Formula & Symmetry & Functional & Result \\
\hline
CaYMg₄ & F4̄3m & r2SCAN meta-GGA & calculated VBM–CBM gap 0.0 eV \\
Ni₃PtSi₄ & Pmm2 & r2SCAN meta-GGA & optical absorption per unit volume of a small spherical particle in water between 400 and 700 nm 12 μm²/μm³; optical absorption per unit volume of a small spherical particle in water between 700 and 1350 nm 5.3 μm²/μm³ \\
Cr₂Co₃Ni₃ & Pmmm & r2SCAN meta-GGA & density of states at the Fermi level 0.80 per eV per atom \\
Si₂As₂O₇ & P1̄ & r2SCAN+rVV10 & m_e* at 4° from [11̄0] 0.94 m_0; m_e* at 4° from [110] 2.2 m_0; effective electron mass at 2° to the ab-plane normal 5.8 m_0 \\
BaEu & P4/nmm & r2SCAN meta-GGA & EFG tensor eigenvalue V_zz for Ba -4.02 ×10²¹ V/m²; η of the EFG at Ba 0.00; magnitude of the Ba quadrupole coupling constant 22.9 MHz; highest ν_NQR(Ba) 11.5 MHz; EFG tensor eigenvalue V_zz for Eu 4.50 ×10²¹ V/m²; η of the EFG at Eu 0.00 \\
Fe12O13 & P1 & r2SCAN+U & mean atoms-in-molecules (AIM) charge on Fe 1.50 e; mean atoms-in-molecules (AIM) charge on O -1.39 e \\
LaMnAl3 & Pm-3m & r2SCAN meta-GGA & formation energy from the elements -0.3 eV per atom \\
Rb₂Pt(IO₃)₆ & R3̄ & r2SCAN shifted to the HSE06 gap & n(0) 2.05; high-frequency dielectric constant 4.20; index of refraction at 589 nm 2.12; birefringence in the long-wavelength limit 0.054; double refraction for 589 nm light 0.051; Abbe value 22 \\
Y₄InCBi & Cmcm & r2SCAN meta-GGA & Y 4d PDOS at E_F (states/eV/Y atom) 0.15; In 5s PDOS at E_F (states/eV/In atom) 0.006; In 5p PDOS at E_F (states/eV/In atom) 0.11; C 2p PDOS at E_F (states/eV/C atom) 0.014; Bi 6s PDOS at E_F (states/eV/Bi atom) 0.004; Bi 6p PDOS at E_F (states/eV/Bi atom) 0.015 \\
FeRu₂(CO)₆Cl₆·2H₂O & P2₁/c & r2SCAN+U+rVV10 & site-averaged Fe spin moment (incl. induced contributions) 4 Bohr magnetons \\
BaRu₂O₆ & P3̄1m & r2SCAN meta-GGA & density of states effective mass for electrons 7.6 m_0; CB effective density of states at 300 K 5.2e+20 cm^-3; energy separation to the next conduction band of the same spin 0.18 eV; hole effective mass m_p* 1.2 m_0; DOS effective mass m*_DOS (holes) 2.0 m_0; VB effective density of states at 300 K 7e+19 cm^-3 \\
C₂₀H₃₂CdN₄O₆S₂ & P1̄ & r2SCAN+rVV10 & bulk modulus B 16 GPa \\
Rb₃Fe₂Se₄ & Pnma & r2SCAN+rVV10 & electron effective mass along the b axis 5.1 m_0; effective electron mass in the a direction 9.8 m_0; m_e* along c 12 m_0 \\
Mn2CuGe & P4/mmm & r2SCAN meta-GGA & d ln M/d ln V 0.72; B 100 GPa \\
ZrZn₂Ge & I4/mmm & r2SCAN meta-GGA & ρλ product along the least favorable axis 25.3 ×10⁻¹⁶ Ω m² \\
C13H15CuN3O5 & Pc & r2SCAN+rVV10 & mean atoms-in-molecules (AIM) charge on N -1.31 e; mean atoms-in-molecules (AIM) charge on H 0.16 e; mean atoms-in-molecules (AIM) charge on Cu 1.19 e; mean atoms-in-molecules (AIM) charge on C 0.51 e; mean atoms-in-molecules (AIM) charge on O -1.26 e \\